Compound; Space group; Case; Method; EA [eV]
CaC2; I4/mmm; (310) surface, ending in CaC2 over CaC2, from the bulk band edges; DFT-HSE06; 3.40